| crystal | space group | system | method | Bader charge of Pt (in the lowest state) [e] | magnetic moment of Pt (in the lowest state) [μB] | relaxation volume (in the lowest state) [Å³] | shortest Pt-W distance (in the lowest state) [Å] | shortest Pt-N distance (in the lowest state) [Å] |
|---|---|---|---|---|---|---|---|---|
| W2N | I41/amd, tetragonal | Pt_i diffusion | DFT-r2SCAN | -1.07 | 0 | 24.8 | 2.39 | 2.76 |